Computed values

Task: estimate the DFT-PBEsol result for the point defect Hf<sub>Ti</sub> (site 2 of 2) in Ti<sub>2</sub>AgAl<sub>3</sub> intermetallic (P3m1) (site fraction 1/8).
Answer: mean density of states in a window of roughly ±0.4 eV centred on E<sub>F</sub> 0.698 states/eV per atom

Task: estimate the TASK result for SnZrSiGeO<sub>8</sub> (I-4m2).
Answer: m<sub>h</sub>* (harmonic average over directions) 2.597 m_e

Task: estimate the DFT-PBEsol result for the vanadium titanium oxide V<sub>2</sub>Ti<sub>2</sub>O<sub>7</sub> (C2/m).
Answer: average volume per atom 11.9 A^3/atom

Task: estimate the r²SCAN+SOC result for the lanthanum iridium germanide LaIr<sub>2</sub>Ge<sub>2</sub> (P4/nmm).
Answer: mean density of states in a window of roughly ±0.4 eV centred on E<sub>F</sub> 0.477 states/eV per atom

Task: estimate the DFT-r2SCAN result for the neutral point defect V<sub>Al</sub> (site 3 of 6) in Al<sub>3</sub>PSb<sub>2</sub> (P3m1) (simulation box of 36 atoms).
Answer: maximum local spin moment 0.384 Bohr magnetons

Q: What does SevenNet-l3i5+D3(BJ) (machine-learned potential) give for the neutral point defect In<sub>As</sub> (site 3 of 6) in ordered InP<sub>0.125</sub>As<sub>0.75</sub>Sb<sub>0.125</sub> (Cm) (32-atom supercell, referenced to the pure elements)?
A: The formation energy is 1.56 eV.

Q: What does PET-OMat-S+D3(BJ) (machine-learned potential) give for the strontium manganese tin oxide Sr<sub>2</sub>Mn<sub>2</sub>SnO<sub>8</sub> (C2/m)?
A: The bulk modulus is 115 GPa.

Q: What does rSCAN give for rock-salt InP (Fm-3m)?
A: The mean density of states in a window of roughly ±0.4 eV centred on E<sub>F</sub> is 0.453 states/eV per atom.

Q: What does DFT-HSE06 give for the (100) facet of barium magnesium arsenide BaMg<sub>2</sub>As<sub>2</sub> (I4/mmm) (17.2 Å thick)?
A: The computed minimum vertical band gap is 1.042 eV.

Q: What does MACE-MPA-0 (machine-learned potential) give for Ta2Ir5RuSi4 (I4/mmm)?
A: The average volume per atom is 13.9 A^3/atom.

Task: estimate the DFT-HSE06 result for RbTl4AgO2S (P4/mmm) (remark: doubtful: it includes the strain energy of another functional's geometry).
Answer: formation energy from the elements -0.33 eV/atom

Task: estimate the EAM (force field) result for the (001) facet of PdAg<sub>2</sub> intermetallic (I4/mmm) (17.8 Å thick).
Answer: surface energy per unit area 0.88 J/m^2

Task: estimate the DFT-HSE06 result for the neutral point defect B<sub>i</sub> in iridium palladium germanide IrPdGe<sub>2</sub> (Pmn2<sub>1</sub>) (32-atom supercell, referenced to the pure elements) (remark: doubtful: it includes the strain energy of another functional's geometry).
Answer: formation energy 2.03 eV

Task: estimate the DFT-HSE06 result for the neutral point defect Cu<sub>Hf</sub> in indium copper hafnium selenide InCuHfSe<sub>3</sub> (Cmcm) (36-atom supercell, referenced to the pure elements) (remark: doubtful: it includes the strain energy of another functional's geometry).
Answer: formation energy 5.54 eV

Q: What does r²SCAN+rVV10 give for the point defect Al<sub>Tl</sub> in TlSr<sub>2</sub>SbO<sub>6</sub> (R-3) (site fraction 1/4)?
A: The substitution energy is -6.06 eV.

Q: What does DFT-PBEsol give for a neutral Ca vacancy in Ca2RhPt3Sn4 (P-4m2) (30-atom cell, from the pure elements)?
A: The formation energy is 3.24 eV.